{"compound": "YCoC", "space_group": "P42/mmc", "method": "DFT (PBEsol)", "mean atomic volume [A^3/atom]": 14.6}
{"compound": "Ta4NiIr7", "space_group": "C2/m", "system": "-1% biaxial strain in the (001) plane", "method": "r2SCAN meta-GGA", "mean atomic volume [A^3/atom]": 14.8}